First-principles data

| crystal | symmetry | case | method | remark | result |
|---|---|---|---|---|---|
| bare Ge(100), with buckled dimers (p(2×2)) | - | surface Ge atom (bonded to 3 Ge, and to Cl of the adsorbate; 0.7 Å below the adsorbate-free surface's top heavy atom) beside intact adsorbed Si2Cl6, coverage 0.78 per nm² | HSE06 ΔSCF on r2SCAN+rVV10 geometries | its lab check passed, but had no case like this; a 3p hole stands in for the 3d one; at best metastable, as a reacted form is lower | Ge 3d5/2 core-level binding energy (CLBE, from the surface's pre-adsorption vacuum level, aligned to one measured peak) 34.48 eV; E_B(Ge 3d5/2) − E_B(substrate Ge 3d5/2) 0.66 eV |
| non-crystalline SiC hydrogenated to 42 at.% H (cell formula Si40C44H60) | - | reaction Si-CH3 + H2S → Si-SH + CH4 of one molecule with one Si-CH3 bond, one 1.88-Å bond chosen as typical, the Si under attack bonded to 4 C, the departing C to 3 H and 1 Si at 106°, 108° and 120° to that bond, molecule next to it, not yet reacted | r2SCAN+rVV10 | the glass is a bond-switching model | Bader atomic charge Q of the attacked silicon centre 2.78 e; Bader charge of the leaving carbon -0.72 e; Bader charge of the molecule-derived S 0.09 e; partial charge (Bader) on the transferred H -0.03 e |
| non-crystalline Ga-Zn oxide of metal composition Ga:Zn = 1:1 | - | Zn atom (bonded to 4 O; 2.69 Å from the defect) at interstitial H (charge +1; as a hydroxyl; nearest metals Ga at 2.4 Å, Zn at 2.6 Å, Zn at 2.6 Å, Ga at 2.6 Å and Zn at 2.7 Å) | r²SCAN | such values missed their lab check; a learned potential made the glass | ⁶⁷Zn quadrupolar coupling constant C_Q -13.3 MHz; electric field gradient asymmetry parameter 0.51 |
| monoclinic ZrO2 | - | (Mg_Zr–Nb_Zr) defect complex, charge -2, spin 1/2, about C1 symmetry, nucleus: O with 1 Nb at 2.00 Å, 1 Zr at 2.00 Å and 1 Mg at 2.04 Å, 2.0 Å from the atom with the most spin | HSE | - | ¹⁷O Fermi contact term 3.02 MHz; anisotropic part b of the ¹⁷O hyperfine interaction (A∥ = a_iso + 2b) -2.39 MHz; ¹⁷O C_Q 1.39 MHz; asymmetry parameter η 0.81; site spin magnetisation (Voronoi-cell integration) 0.012 electrons; PAW-sphere p spin population of the atom -0.005 electrons |
| amorphous In-Ga-Zn oxide (In:Ga:Zn = 3:2:1) | - | O atom (bonded to 2 Ga and 1 Zn; 3.28 Å from the defect) at an O vacancy holding one H (charge -1; as H on metal; the missing O was bonded to 1 In, 2 Ga and 1 Zn; nearest metals Ga at 1.8 Å, In at 1.9 Å, Ga at 2.3 Å, Zn at 2.3 Å and Ga at 3.5 Å) | r²SCAN | not checked against measurements; a learned potential made the glass; metals trap two of the electrons, and in HSE06 such forms are almost never as stable as charge +1; without the cell's charged background, about 0.2 eV higher per unit of positive charge; with the core hole its sign may differ | initial-state contribution to the O 1s binding energy shift from the average over O atoms in the defect-free film 0.58 eV; O 1s binding energy shift without final-state effects, relative to the same atom in the absence of the defect 0.11 eV |
| the reaction Mo(CH2CHCH2)4* + O* → Mo(CH2CHCH2)3(CH2CHCH)* + OH* on Mo(110) precovered with 9.1 O per nm² | - | 1.75 nm² cell | RPBE//rev-vdW-DF2 | - | E_act vs. separately adsorbed reactants 1.99 eV |
| the reaction SiI4* → SiI3* + I* on Co/Si-terminated CoSi2(110) | - | - | harmonic transition-state theory on r2SCAN+rVV10//rev-vdW-DF2 | the same calculation in rev-vdW-DF2 missed its lab check on barriers | 200 °C forward rate constant, log10(k/s⁻¹) 11.1; 300 °C forward rate constant, log10(k/s⁻¹) 11.4; 400 °C forward rate constant, log10(k/s⁻¹) 11.6; log10 of the reverse rate constant in s⁻¹ at 300 °C, per site at unit coverages -4.0; log10 of the probability of reaction per surface impingement from the gas at 300 °C 0.0 |
| F-43m CdTe host with sodium incorporated at 6.25% of the cadmium lattice positions (9.0×10²⁰ cm⁻³) | - | periodic impurities in the neutral charge state, lattice vectors from r2SCAN+rVV10 before doping | r²SCAN | the same calculation in HSE06 missed its lab check | rigid-band optical mass change on switching on spin-orbit coupling (undoped host at the same hole concentration) 15 % |
| cubic GaAs | F-43m | Ni_Ga at the As core of the perfect 60° dislocation, Burgers vector 1/2⟨110⟩, line along ⟨110⟩, glide plane (111), core structure: glide set, with a 5/7 ring and a single period, one defect per 16.0 Å of line | r²SCAN | this method missed its lab check in Si; includes the potential of a charged line, which depends on the cell; an electronic state is unsure | binding energy to the dislocation in charge state -1 (positive = attractive) 0.46 eV |
| diamond cubic Si | Fd-3m | S on Si's site next to interstitial F, net spin 0 μB at charge +1 and 1 μB at charge 0 | HISS | it has rearranged away from the named sites; such values missed their lab check | vertical photoionization energy for electron emission from charge state 0 0.06 eV; vertical transition energy for radiative hole capture, initial charge state 0 1.36 eV; vertical valence-band-to-defect transition energy, initial charge +1 1.39 eV |
| wurtzite GaN | P63mc | Rh on Ga's site, charge 0, spin 1, about C3v symmetry, nucleus: N with 3 Ga at 1.96 Å and 1 Rh at 1.99 Å, 1.99 Å from the atom with the most spin | HSE | - | nitrogen-14 hyperfine interaction tensor eigenvalue closest to zero 0.14 MHz; nitrogen-14 hyperfine interaction tensor eigenvalue with the middle absolute value 0.14 MHz; largest-magnitude principal component of the nitrogen-14 hyperfine interaction -4.07 MHz; core spin-polarisation contribution to the ¹⁴N Fermi contact term 0.30 MHz |
| CH2C(OH)CHCO adsorbed on Rh(100) | - | - | rev-vdW-DF2 | - | d(C_ads–Rh_surf), shortest 2.00 Å; d(O_ads–Rh_surf), shortest 2.19 Å; longest intra-adsorbate C-C bond length 1.47 Å; maximum C-O bond length within the adsorbate 1.40 Å |
| cubic SrTiO3 (Pm-3m) with a 12.5% Zr fraction on the Ti sublattice (2.1×10²¹ cm⁻³) | - | periodically repeated neutral dopants, lattice constants fixed at the undoped r2SCAN values, no SOC | HSE06 on r2SCAN geometries | not checked against measurements; forms that distort the whole host were lower | energy shift of the top of the valence band on doping, with the cores of the host atoms lined up -0.059 eV; fraction of spectral weight preserved at the valence band edge 99 %; Zr-projected weight of the valence-band edge 0.0 %; CBM shift upon doping, with host-core alignment 0.064 eV; spectral weight retained by the conduction band edge 76 %; proportion of the CBM wavefunction residing on Zr 1.0 % |
| HfB2 | P6/mmm | Ta on Hf's site | RPBE on r2SCAN geometries | not checked against measurements; may not be converged with the cell's size | dissolution energy of Ta with elemental bulk Ta and Hf as reference states 0.89 eV |
| (0001) surface of β-Si3N4 terminated by NH2 (6.0 nm⁻²) and NH (6.0 nm⁻²) | - | etch step (*N)GeF3 + HF(g) → *NH + GeF4(g) (HF breaking the last Ge-N back bond; once the site has reacted with 2 HF; Ge in place of the reacting Si atom; the site also has a dative bond to *NH; the site also has a dative bond to *NH2), 1.50 nm² surface cell | HSE06-D3(BJ)//r2SCAN+rVV10 | the reference surface relaxed to a lower form | calculated electronic band gap of the thin slab prior to the step, with surface states included 4.78 eV; E_HOMO (slab, before reaction, vs. vacuum) -5.87 eV; slab conduction band minimum (CBM) including surface states, relative to vacuum, before reaction -1.10 eV |
| outward hopping of F atoms at the TiSi(210) surface with Si/Ti termination | - | axes b < c < a, the most weakly bound atom of an adsorbed layer of 10.3 F atoms/nm² (10 per cell), with the others left on the surface, from its most stable site 2.15 to 4.3 Å deep to that up to 2.15 Å deep | RPBE on rescaled rev-vdW-DF2 geometries | not checked against measurements; not the effective barrier, as the route passes a lower minimum that would trap the atom | transition-state energy relative to the initial state, excluding zero-point energy 0.66 eV |